Within r2SCAN, BeCuP (F-43m) is found to have a lowest Γ-point phonon frequency excluding acoustic modes (imaginary reported as negative) of 217.5 cm-1, a κl,avg (300 K) of 4.634 W m-1 K-1 and an orientation-averaged phonon thermal conductivity at 300 K for isotopically pure material of 4.661 W m-1 K-1. Cu1 Sn1 Zr1 (No. 186) ((0001) in-plane biaxial strain of +1.5%, no out-of-plane cell relaxation) was studied in PET-OMAD-S (machine-learned potential), where its lowest Γ-point phonon frequency excluding acoustic modes (imaginary reported as negative) equals 98.19 cm-1.